InGaZnO4 (amorphous, low density, 5.24 g/cm³), O atom (bonded to 2 Ga and 2 Zn at 1.88 to 2.08 Å), melt-quench model no. 8, without defects by LAK on r2SCAN geometries (remark: such values missed their lab check; a learned potential made the glass) -> ¹⁷O NMR quadrupolar coupling parameter C_Q -2.68 MHz
SnS-type GeS monolayer, initially polar structure relaxed at +2% zigzag strain and fixed armchair cell length by DFT-r2SCAN (remark: not checked against measurements) -> armchair component of the 2D stress (tension taken as positive) 0.32 N/m, 2D stress in the zigzag direction (tensile positive) 0.98 N/m